Computed values

At the r²SCAN level, Pd3IrCo12 in P-6m2 (remark: doubtful: it includes the strain energy of another functional's geometry) shows an energy of mixing ΔE_mix (reference states: IrCo3 and PdCo3, both in space group P-6m2) of 16.66 meV per atom.

At the SevenNet-l3i5 (machine-learned potential) level, PdIrCo6 in Pmm2, #25 shows an energy of mixing ΔE_mix (reference states: IrCo3 and PdCo3, both in space group P-6m2) of 23.79 meV per atom.